First-principles data

According to PBEsol, CrCo3 [P4/mmm] has an electronic DOS in a window of about ±0.4 eV centered on the Fermi energy of 1.382 states/eV per atom, a spin polarization P close to the Fermi level of -16.65 % and a largest on-site spin moment of 1.526 μB.
At the PBEsol level, the Al_Ga defect in GaB4P5 [#160] (1 out of 4) shows an electronic DOS in a window of about ±0.4 eV centered on the Fermi energy of 0.107 states/eV per atom.
At the BLYP level, the Ni_Ca^0 defect in In2Ni4LaCa [#25] (supercell of 32 atoms) shows an electronic DOS in a window of about ±0.4 eV centered on the Fermi energy of 0.789 states/eV per atom.
According to WC, the N_C defect (site 1 of 3) in NbZr4C5 [#166] (doped with 20% nitrogen) has an electronic DOS in a window of about ±0.4 eV centered on the Fermi energy of 0.256 states/eV per atom.